Calculated properties

crystal  system  functional  remark  result
tetragonal (P42/nmc) Hf0.5Zr0.5O2 with Sr on 3.12% of the cation sites and compensating vacancies on 1.56% of the O sites  clamped to the polar phase's (111) plane at -3% biaxial strain, in its own lowest orientation, one quasi-random Zr16Hf15SrO63 cell  DFT-r2SCAN  not checked against measurements; the tetragonal cell is distorted, and is tetragonal only on average  theoretical band gap E_g (counting any defect levels) 4.28 eV
HfBr₂⁺ + O + 2e⁻ channel in electron ionization of gaseous HfOBr₂  -  PBE0-D3(BJ)//ωB97X-D3(BJ)  not checked against measurements  0 K thermochemical threshold energy 14.52 eV
cobalt disilicide  (153) surface plane, fluorite-type, no reconstruction, stepped surface with (111) terraces ending in a full Si-Co-Si layer, edge termination ranked third in stability by PBEsol at the midpoint of the chemical potential range, minimum coordination number 4 (on Co), Si-deficient by 1 atom per period with respect to the crystal and its terraces  RPBE on rescaled PBEsol geometries  not checked against measurements  surface formation energy (chemical potentials midway between the pure elements' limits) 1.83 J/m2
amorphous Al2O3 with 7.2 OH per nm²  reaction [C2H5O]* + Hf(NMe2)4 → NMe2* + [C2H5O]Hf(NMe2)3 (Hf(NMe2)4 = tetrakis(dimethylamido)hafnium) at a full inhibitor layer of ethanol (bound by EtOH + OH* → C2H5O* + H2O; 5.4 per nm²), less one molecule per cell,, 1.11 nm² cell, gas at 10 Pa  transition-state theory on rev-vdW-DF2//r²SCAN+rVV10  not checked against measurements; from a constrained structure, not a true saddle; one patch of a glass that a learned potential made; the separated products may be too high; the slab has a lower form; with estimated vibrations  log10 of the net rate per site in s⁻¹ at 150 °C, for this reaction in the absence of competing ones -12.5; log10 of the net rate per site in s⁻¹ at 250 °C, for this reaction in the absence of competing ones -11.1; log10 of the net rate per site in s⁻¹ at 350 °C, for this reaction in the absence of competing ones -10.2
amorphous In-Ga-Zn oxide (In:Ga:Zn = 4:1:1)  In atom (neighbours O at 2.11, 2.11, 2.12, 2.14 and 2.22 Å; nearest metal In at 3.25 Å; 2.69 Å from the defect) at interstitial H (charge 0; as H on metal; nearest metals Zn at 1.7 Å, In at 2.5 Å, In at 2.7 Å, Zn at 2.9 Å and In at 3.1 Å)  LAK on r²SCAN geometries  a learned potential made the glass; the structure isn't a minimum in HSE06; the isotropic part lacks core polarization; this form is never the stable one in HSE06  A_iso(¹¹⁵In) -75.6 MHz; ¹¹⁵In hyperfine interaction along the principal axis of weakest coupling -73.2 MHz; ¹¹⁵In A-tensor principal value (middle by absolute value) -74.9 MHz; A_max(¹¹⁵In) (hyperfine principal value of largest magnitude) -78.7 MHz
a-InGaZnO (In:Ga:Zn = 2:1:1)  In atom (bonded to 6 O; 3.79 Å from the defect) at an O vacancy (charge 0; the missing O was bonded to 1 In and 2 Ga; nearest metals Ga at 1.6 Å, Ga at 1.6 Å, In at 2.1 Å, Zn at 3.2 Å and In at 3.2 Å)  HSE06 on r²SCAN geometries  such values missed their lab check, which had only other elements; a learned potential made the glass  ¹¹⁵In quadrupolar coupling constant C_Q -107 MHz
c-[CH(O)CHCH₂CHCHCH]* + O* → c-[CH(O)CHCHCHCHCH]* + OH* on Ir(111)  -  optB88-vdW//rev-vdW-DF2  not checked against measurements  ΔE_rxn (species adsorbed separately) 0.02 eV
NH₂ on amorphous SiO₂ with 4.1 OH/nm²  molecular adsorbate, areal density 0.69 nm⁻²  r²SCAN+rVV10  one small patch, and a learned potential made the glass; the surface is metastable, as it has a lower form  Q_Bader(adsorbate), net 0.06 e; VL shift upon adsorption 0.08 eV; absolute net spin population of the adsorbate from Hirshfeld analysis 0.96 μ_B
sublimation Zr2(C6H15NSi)2(NMe2)4(s) → Zr2(C6H15NSi)2(NMe2)4(g) (C6H15NSi has SMILES CC(C)(C)[Si](C)(C)[N-2])  molecular solid, P21/c, 2 f.u. per primitive cell  rev-vdW-DF2  this method missed its lab check on differences between like compounds; this functional's sublimation energies depend on the pseudopotentials  static-lattice sublimation energy 154.5 kJ/mol; heat of sublimation at 298 K 151.3 kJ/mol; energy required to separate the crystal into isolated molecules frozen at their crystal geometry 159.5 kJ/mol; negative of the intramolecular strain energy in the crystal -5.0 kJ/mol
gaseous GeCl3(OPh)  name: trichloro(phenoxy)germane  binary-encounter-Bethe (BEB) theory on Hartree-Fock orbitals with an ωB97M-V threshold  not checked against measurements  maximum total electron ionization cross section σ_max 24.2 Å²; electron energy at the peak of the ionisation cross section 76 eV
gas-phase reaction RuBr3 + H2 → RuHBr2 + HBr  -  ωB97M(2)//PBE0-D3(BJ)  not checked against measurements  heat of reaction at 298 K (ΔH, negative if exothermic) 40.7 kJ/mol
aqueous-phase reaction between CH₃C(O)OOH and Si(GeH₃)(OSiH₃)₃ forming CH₃COOH and Si(OGeH₃)(OSiH₃)₃  purely implicit solvation in pure water, undissociated molecules at 1 M  ωB97M-V/SMD//B3LYP-D4  checked against only a few measurements  G(products) − G(reactants) at 25 °C -477.4 kJ/mol; reaction energy (electronic, no ZPE or thermal corrections) -484.2 kJ/mol